Computed values

cubic TaC, (0 0 1) slab, 8.9 Å film by CHGNet 0.3.0 (machine-learned potential) → surface energy per unit area 0.64 J m⁻²; vs experiment: TaC (phase not stated): mean surface energy 1.29 J/m² (1373 K)
marcasite FeTe2, (0 0 1) slab, 7.7 Å film by PBEsol (remark: doubtful) → surface energy per unit area 1.21 J m⁻²
ordered PbHf0.5Ti0.5O3 in P4/mmm by r²SCAN+rVV10 → average volume per atom 13.0 Å3/atom
Cs2SnPbI6 in P4/m by PBE → average volume per atom 49.9 Å3/atom
AgTaS3 in Cmcm, As substituting for S (4-fold site), 1 in 18 by PBEsol → a 3.311 angstrom, lattice parameter b 14.14 angstrom, cell length c 7.690 angstrom, average bond length at the dopant site (4 nearest neighbors) 2.534 angstrom, atomic volume change ΔΩ/Ω_0 0.540 %
ordered In0.75Ga0.25Se in P3m1, neutral indium antisite on the gallium site (InGa) (site 2 of 2), 48-atom cell by LDA → calculated electronic gap between occupied and empty levels 0.158 eV
Ti4Nb2C3N3 in Pm, W substituting for Ti (site 4 of 4), 25% W by r²SCAN+SOC → DOS within ~0.4 eV of E_F 0.355 states/eV per atom
Nb4C3N2 in C2/m by PET-OMAD-S (machine-learned potential) → average volume per atom 11.6 Å3/atom